formula & functional & electron barrier from the first layer into the second [eV] & hole barrier from the first layer into the second [eV] & calculated first layer's gap [eV] & calculated second layer's gap [eV] \\
\hline
Hg0.0625Zn0.0625Mg0.875S/Zn0.9375Cd0.0625S0.6875Te0.3125 on GaAs(001) & HSE06 with spin–orbit coupling & -0.107 & -1.643 & 3.757 & 2.007 \\
Zn₀.₁₂₅Mg₀.₈₇₅S₀.₃₁₂₅Se₀.₆₈₇₅–ZnCdSe (50% Zn) heterointerface on InP(001) & HSE06 with spin–orbit coupling & -0.856 & -0.799 & 3.406 & 1.751 \\